According to r2SCAN+rVV10, Ca₂Bi (P4/nmm, tetragonal) has a worst-axis ρ0λ of 150 ×10⁻¹⁶ Ω m² and a transport spin polarization Pt of 74 %.

At the r²SCAN level, PdPtSn₂ (P2₁/m, monoclinic) shows a worst-axis ρ0λ of 14.6 ×10⁻¹⁶ Ω m².

According to r²SCAN, InTi₅S₈ (C2/m, monoclinic) has a worst-axis ρ0λ of 121 ×10⁻¹⁶ Ω m².

According to r²SCAN, Pd₉InSn₂ (P4/mmm, tetragonal) has a worst-axis ρ0λ of 17.5 ×10⁻¹⁶ Ω m².

At the r²SCAN level, Y₅Ru₄Si₁₄ (P2₁/c, monoclinic) shows a worst-axis ρ0λ of 60.1 ×10⁻¹⁶ Ω m².

At the r²SCAN level, Sc2Cr4Co3C3 (C2/c) shows a worst-axis ρ0λ of 51.7 ×10⁻¹⁶ Ω m² and a transport spin polarization Pt of -51 %.

According to r²SCAN, Mg₃Au₂In (Pmc2₁, orthorhombic) has a worst-axis ρ0λ of 16.8 ×10⁻¹⁶ Ω m².

At the r²SCAN level, LaMgCuSn₂ (I4̄m2, tetragonal) shows a worst-axis ρ0λ of 28.9 ×10⁻¹⁶ Ω m².